First-principles data

Q: What does DFT-LDA give for Br₃NaSn (space group P1, triclinic) (Cm ordering, 57% unlike pairs) (remark: doubtful: it includes the strain energy of another functional's geometry)?
A: The energy relative to the Cmc21 ordering is 1.731 meV atom⁻¹.